Simulation summary

crystal & space group & case & theory & remark & result \\
\hline
MgO$_{3}$Zn$_{2}$ & Cmc2$_{1}$, #36 & (001) biaxial strain, ε = +1.5% & PBE+D3(BJ) & doubtful & hole effective mass m$_{h}$* harmonically averaged over directions 0.775 m0 \\
rock salt CaSe & - & uniaxially strained by -0.75% along [110] & PBE & - & hole effective mass m$_{h}$* harmonically averaged over directions 0.405 m0; strain energy 0.403 meV per atom; longitudinal stress in uniaxial tension (+) or compression (−) -0.560 GPa \\
H$_{2}$O & P4$_{2}$nm, #102 & ε = +3.6% along [001], all other strain components zero & GLLB-SC & doubtful & hole effective mass m$_{h}$* harmonically averaged over directions 2.350 m0 \\
Sr2OCl2 & Cmmm & at 3 GPa & GLLB-SC & doubtful & hole effective mass m$_{h}$* harmonically averaged over directions 2.700 m0 \\